r2SCAN+rVV10 predicts that Rb₄GaBr₇ (space group C2, no. 5) has a Rb 4p PDOS per atom integrated over occupied states of 6.0, a normalized first moment of the occupied Rb 4p projected density of states about the VBM of -9.49 eV, a Ga 4s PDOS per atom integrated over occupied states of 1.0, a normalized first moment of the occupied Ga 4s projected density of states about the VBM of -7.35 eV, a Ga 4p PDOS per atom integrated over occupied states of 1.6 and a Br 4p PDOS per atom integrated over occupied states of 5.6.

r²SCAN predicts that AgGaAl2 (space group P4/mmm) has an Al 3p PDOS per atom integrated over occupied states of 2.2 and a centre of gravity of the occupied Al 3p states with respect to the Fermi energy of -4.27 eV.

r2SCAN+rVV10 predicts that InGa₂Se₄ (space group P-42m, no. 111) has an In 5s PDOS per atom integrated over occupied states of 1.2, a centre of gravity of the occupied In 5s states with respect to the Fermi energy of -6.84 eV, an In 5p PDOS per atom integrated over occupied states of 1.5, a Ga 4s PDOS per atom integrated over occupied states of 1.1, a centre of gravity of the occupied Ga 4s states with respect to the Fermi energy of -8.34 eV and a Ga 4p PDOS per atom integrated over occupied states of 1.6.

r2SCAN+rVV10 gives Re₂SCl₈ (space group C2/m, no. 12) a Re 5d PDOS per atom integrated over occupied states of 5.1, a normalized first moment of the occupied Re 5d projected density of states about the VBM of -4.11 eV, a S 3p PDOS per atom integrated over occupied states of 3.9, a normalized first moment of the occupied S 3p projected density of states about the VBM of -4.78 eV, a Cl 3p PDOS per atom integrated over occupied states of 5.3 and a normalized first moment of the occupied Cl 3p projected density of states about the VBM of -3.30 eV.

r2SCAN+rVV10 gives CsAuAsS₃ (space group C2/m, no. 12) a Cs 5p PDOS per atom integrated over occupied states of 6.0, a normalized first moment of the occupied Cs 5p projected density of states about the VBM of -7.14 eV, an Au 5d PDOS per atom integrated over occupied states of 9.6, a normalized first moment of the occupied Au 5d projected density of states about the VBM of -2.77 eV, an As 4s PDOS per atom integrated over occupied states of 1.4 and a normalized first moment of the occupied As 4s projected density of states about the VBM of -12.43 eV.

r2SCAN+U predicts that RbVF₄·2H₂O (space group C2/c, no. 15) has a H 1s PDOS per atom integrated over occupied states of 0.3, a normalized first moment of the occupied H 1s projected density of states about the VBM of -8.65 eV, a F 2p PDOS per atom integrated over occupied states of 5.7 and a normalized first moment of the occupied F 2p projected density of states about the VBM of -4.47 eV.

r²SCAN predicts that Zr2IrAl3 (space group P63/mmc) has a Zr 4d PDOS per atom integrated over occupied states of 3.1, a centre of gravity of the occupied Zr 4d states with respect to the Fermi energy of -1.87 eV, an Ir 5d PDOS per atom integrated over occupied states of 8.0, a centre of gravity of the occupied Ir 5d states with respect to the Fermi energy of -3.21 eV, an Al 3p PDOS per atom integrated over occupied states of 2.3 and a centre of gravity of the occupied Al 3p states with respect to the Fermi energy of -3.50 eV.

r2SCAN+rVV10 gives CaY₂Sb₂ (space group P4/mbm, no. 127) an Y 4d PDOS per atom integrated over occupied states of 2.2, a centre of gravity of the occupied Y 4d states with respect to the Fermi energy of -2.17 eV, a Sb 5s PDOS per atom integrated over occupied states of 1.6, a centre of gravity of the occupied Sb 5s states with respect to the Fermi energy of -9.66 eV, a Sb 5p PDOS per atom integrated over occupied states of 4.0 and a centre of gravity of the occupied Sb 5p states with respect to the Fermi energy of -2.86 eV.

r²SCAN predicts that YIrP (space group P63/mmc) has an Y 4d PDOS per atom integrated over occupied states of 2.0, a centre of gravity of the occupied Y 4d states with respect to the Fermi energy of -2.87 eV, an Ir 5d PDOS per atom integrated over occupied states of 8.1, a centre of gravity of the occupied Ir 5d states with respect to the Fermi energy of -3.15 eV, a P 3p PDOS per atom integrated over occupied states of 3.7 and a centre of gravity of the occupied P 3p states with respect to the Fermi energy of -4.54 eV.

r2SCAN+U+rVV10 predicts that MnUI₆ (space group P-31m, no. 162) has a Mn 3d PDOS per atom integrated over occupied states of 5.2, a normalized first moment of the occupied Mn 3d projected density of states about the VBM of -4.26 eV, a U 6d PDOS per atom integrated over occupied states of 2.4, a U 5f PDOS per atom integrated over occupied states of 2.9, a normalized first moment of the occupied U 5f projected density of states about the VBM of -0.72 eV and an I 5p PDOS per atom integrated over occupied states of 5.2.

r²SCAN predicts that NdCdPO (space group R-3m) has a Nd 5d PDOS per atom integrated over occupied states of 1.5, a normalized first moment of the occupied Nd 5d projected density of states about the VBM of -3.94 eV, a Cd 4d PDOS per atom integrated over occupied states of 10, a normalized first moment of the occupied Cd 4d projected density of states about the VBM of -8.89 eV, a P 3p PDOS per atom integrated over occupied states of 4.5 and a normalized first moment of the occupied P 3p projected density of states about the VBM of -2.43 eV.

r2SCAN+U gives La₅NiFe₄O₁₅ (space group C2/m, no. 12) a La 5d PDOS per atom integrated over occupied states of 1.1, a centre of gravity of the occupied La 5d states with respect to the Fermi energy of -3.14 eV, a La 4f PDOS per atom integrated over occupied states of 0.2, a centre of gravity of the occupied La 4f states with respect to the Fermi energy of -2.28 eV, a Ni 3d PDOS per atom integrated over occupied states of 8.1 and a centre of gravity of the occupied Ni 3d states with respect to the Fermi energy of -3.07 eV.